We ran r2SCAN on the (110) surface of Hf2ZrN in Cmmm (ending in half a plane of Zr over Hf) and found that its isotropic surface stress f (tensile positive) is 1.6 N/m.

When the (100) surface of HfSn in P213 (ending in HfSn over HfSn) is calculated with r2SCAN, the isotropic surface stress f (tensile positive) is 0.6 N/m.

We ran r2SCAN+rVV10 on tetragonal TlCuSe (101) in P4/nmm, tetragonal (terminated by Se over Cu) and found that its isotropic surface stress f (tensile positive) is 0.2 N/m.

We ran r2SCAN on the (001) surface of La3AgZn2 in P4/mmm (ending in half a plane of Ag over La) and found that its isotropic surface stress f (tensile positive) is 0.7 N/m.

We ran r2SCAN on the (001) surface of TiGeSi in C2/c (ending in TiGeSi over TiGeSi) and found that its isotropic surface stress f (tensile positive) is 2.0 N/m.

When orthorhombic BaSr2Ga4 (011) in Immm, orthorhombic (terminated by a half layer of Ba over Sr) is calculated with r2SCAN, the isotropic surface stress f (tensile positive) is 0.1 N/m.

When tetragonal AgIn2SbTe2 (112) in I-4m2, tetragonal (terminated by InTe over AgSb) is calculated with r2SCAN+rVV10, the isotropic surface stress f (tensile positive) is 0.7 N/m.

When half-Heusler YNiBi (100) in F-43m, cubic (terminated by a half layer of Ni over YBi) is calculated with r2SCAN, the isotropic surface stress f (tensile positive) is 0.0 N/m.

We ran r2SCAN on the (011) surface of CaRuZn in Imma (ending in half a plane of Zn over Ca) and found that its isotropic surface stress f (tensile positive) is 2.7 N/m.

When the (100) surface of Ba2VO(PO4)2 in C2/c (ending in O over O and Ba) is calculated with r2SCAN+U, the isotropic surface stress f (tensile positive) is 1.1 N/m.

When orthorhombic Sc2Cr4Si5 (010) in Ibam, orthorhombic (terminated by Si over Cr) is calculated with r2SCAN, the isotropic surface stress f (tensile positive) is 0.4 N/m.

When the (100) surface of cubic Hf3N4 in I-43d (ending in half a plane of Hf over 2 N) is calculated with r2SCAN, the isotropic surface stress f (tensile positive) is 3.2 N/m.

We ran r2SCAN on L12 lanthanum tristannide (110) in Pm-3m, cubic (terminated by a half layer of Sn over LaSn) and found that its isotropic surface stress f (tensile positive) is 0.5 N/m.

We ran r2SCAN on orthorhombic Ce3Tl5 (111) in Cmcm, orthorhombic (terminated by Ce over Ce and 3 Tl) and found that its isotropic surface stress f (tensile positive) is 0.9 N/m.

We ran r2SCAN on fluorite-type PtIn2 (100) (terminated by a half layer of Pt over 2 In) and found that its isotropic surface stress f (tensile positive) is 0.3 N/m.

When the (110) surface of Ag2PdP2O7 in C2/c (ending in O (out of 3 O) over O, AgP, O, 2 O (out of 3 O) and P) is calculated with r2SCAN, the isotropic surface stress f (tensile positive) is 1.0 N/m.

We ran r2SCAN on the (100) surface of YNiO3 in Pnma (ending in 2 O over Y) and found that its isotropic surface stress f (tensile positive) is 1.3 N/m.

When rhombohedral As2Te2S (10-14) in R-3m, rhombohedral (terminated by As over Te) is calculated with r2SCAN+rVV10, the isotropic surface stress f (tensile positive) is -0.1 N/m.

When monoclinic Na2PdF4 (100) in P21/c, monoclinic (terminated by Na over 2 F) is calculated with r2SCAN, the isotropic surface stress f (tensile positive) is -0.1 N/m.

We ran r2SCAN on the (110) surface of PtGa in P213 (ending in Ga over PtGa) and found that its isotropic surface stress f (tensile positive) is 2.4 N/m.

We ran r2SCAN+rVV10 on tetragonal Ba4Zr3S10 (001) in I4/mmm, tetragonal (terminated by S over Ba) and found that its isotropic surface stress f (tensile positive) is 0.4 N/m.

We ran r2SCAN on cubic CmPt2 (311) in Fd-3m, cubic (terminated by a half layer of Pt over Cm) and found that its isotropic surface stress f (tensile positive) is 1.5 N/m.

We ran r2SCAN on orthorhombic CuCrHfS4 (011) in Imma, orthorhombic (terminated by a half layer of Cr over Cu) and found that its isotropic surface stress f (tensile positive) is -0.5 N/m.

When cubic TaW3 (111) in Fm-3m, cubic (terminated by a half layer of Ta over W) is calculated with r2SCAN, the isotropic surface stress f (tensile positive) is 3.4 N/m.